Calculated properties

r²SCAN ΔSCF on HSE06 geometries gives a Hf atom (bonded to 6 O at 1.96 to 2.41 Å; 2.1 Å from the defect's centre; 5.2 Å into the amorphous HfO2 from the other interface) at an O vacancy (charge 0; 5.5 Å into the amorphous HfO2 from the interface) in a stack of amorphous HfO2 on amorphous In3GaZn2O8 (remark: atoms' shifts narrowly missed their lab check; one small model of the interface; the frozen core made Hf's shifts 21% too large in test molecules) a core-level Hf 4f binding-energy shift (relative to the same atom without the defect) of -0.56 eV.

HSE06 ΔSCF predicts that a Hf atom (bonded to 5 O at 1.94 to 2.35 Å; 1.9 Å from the defect's centre; 1.3 Å into the monoclinic HfO2 from the interface) at an O vacancy (charge -1; spin moment 1 μB; 2.5 Å into the monoclinic HfO2 from the interface) in a stack of interface model of monoclinic HfO₂(001) on a-SiO₂ (remark: atoms' shifts narrowly missed their lab check; one small model of the interface; the mean of any spin-split line; the frozen core made Hf's shifts 21% too large in test molecules) has a core-level Hf 4f binding-energy shift (relative to the mean line inside the monoclinic HfO2 without the defect) of -2.02 eV.

r²SCAN ΔSCF on HSE06 geometries predicts that a Hf atom (bonded to 8 O at 2.04 to 2.66 Å; 4.7 Å from the defect's centre; 0.7 Å into the orthorhombic Hf0.5Zr0.5O2 from the interface) at an O vacancy with added H (charge +3; 1.4 Å into the amorphous SiO2 from the interface) in a stack of orthorhombic Hf0.5Zr0.5O2(100) on amorphous SiO2 (remark: atoms' shifts narrowly missed their lab check; one small model of the interface; the alloy is an ordered stand-in; includes a wider rearrangement of the stack; atoms move off their sites; the passivant doesn't stay bonded at the defect; the frozen core made Hf's shifts 21% too large in test molecules) has a core-level Hf 4f binding-energy shift (relative to the same atom without the defect) of 1.09 eV.

PBEsol ΔSCF on r²SCAN geometries gives Hf on Zr's site next to Y on Zr's site in monoclinic ZrO2 (P21/c) (charge -1, atom: Hf with 7 O at 2.06 to 2.23 Å, part of the defect) (remark: such values missed their lab check, which had only other elements; the frozen core may make Hf's shifts 10 to 20% too large) a core-level Hf 4f binding-energy shift (relative to Hf on Zr's site at charge 0) of -0.17 eV.